First-principles data

LuInCu2Te4 [P2/m]; DFT-r2SCAN; mean bond length between the Lu site and its 6 nearest neighbours: 3.039 Å
yttrium lutetium copper telluride (YLuCu2Te4) [P2/m]; DFT-r2SCAN; mean bond length between the Lu site and its 6 nearest neighbours: 3.054 Å
M'-LuO4Ta [P2/c]; DFT-r2SCAN; mean bond length between the Lu site and its 6 nearest neighbours: 2.278 Å
lutetium gallium chloride (LuGaCl6) [C2]; HSE06+D3; mean bond length between the Lu site and its 6 nearest neighbours: 2.597 Å